DFT-PBE gives Al3N2P (space group No. 156) (remark: doubtful: it includes the strain energy of another functional's geometry) an E_form of -0.88 eV atom⁻¹. DFT-r2SCAN gives delafossite InCuO2 (space group R-3m) (remark: doubtful: it includes the strain energy of another functional's geometry) an E_form of -1.35 eV atom⁻¹. DFT-PBEsol predicts that TaNbC2 (space group No. 187) has an E_form of -0.45 eV atom⁻¹. DFT-PBEsol predicts that ZnSiN2 (space group No. 160) has an E_form of -0.62 eV atom⁻¹.